A surface Al atom (bonded to 5 O, and to N of the adsorbate; 1.8 Å below the adsorbate-free surface's top heavy atom) beside intact adsorbed SiH(NMe2)3 on a-Al2O3 functionalized with OH at 7.2 groups/nm² (θ = 0.90 nm⁻²) was studied in PBEsol ΔSCF on r²SCAN+rVV10 geometries (remark: its lab check passed, but had no case like this; one small patch, and a learned potential made the glass; the surface is metastable, as it has a lower form), where its XPS chemical shift of Al 2p3/2 from the substrate component equals 0.59 eV.